Computed values

## Si dangling bond backed by two C and one O near the interface of SiO₂ on the (001) face of 3C-SiC, 0.8 Å into the 3C-SiC from interface 2, Fermi level at the VBM of 3C-SiC, against H2 molecules
HSE results
remark: one site in one model; not checked against measurements
defect formation energy from the H-passivated site, charge state +1: -0.73 eV
defect formation energy from the H-passivated site, charge state 0: 1.12 eV
defect formation energy from the H-passivated site, charge state -1: 4.06 eV

## threefold-coordinated Si with two O and one Ge neighbours near the SiO₂/Ge(001) interface, 1.1 Å from interface 2 on the amorphous SiO₂ side, E_F at the valence-band top of Ge, relative to molecular H₂
r²SCAN results
remark: one site in one model; a nearby site is lower; a lower state of another sort isn't counted; not checked against measurements
defect formation energy from the H-passivated site, charge state 0: 1.44 eV